Simulation summary

C₂₂H₁₈CuN₂O₁₈Yb₂ (P1̄) by r²SCAN+rVV10 -> modulus of elasticity in shear 10.5 GPa, elastic modulus 27.0 GPa, Poisson's ratio 0.29, D_calc 2.68 g/cm3, bulk modulus 19.7 GPa, universal elastic anisotropy index 3.0
ZrTi₂Pd₉ (P4/mmm) by r2SCAN -> modulus of elasticity in shear 89.6 GPa, elastic modulus 233 GPa, Poisson's ratio 0.30, D_calc 10.4 g/cm3, bulk modulus 194 GPa, universal elastic anisotropy index 0.35